Computed values

With r2SCAN, we obtain for Sc3Al8Ge (Pmmm) (no spin) an energy of formation of -0.45 eV/atom. With r²SCAN+U, we obtain for LiCuO2 (Pmmm) an energy of formation of -1.19 eV/atom. Calculations on Na4Zn3(AsO4)3Cl (P-43n) with r2SCAN yield an energy of formation of -1.73 eV/atom. With r²SCAN+rVV10, we obtain for FeGaN2 (I-42d) an energy of formation of -0.39 eV/atom.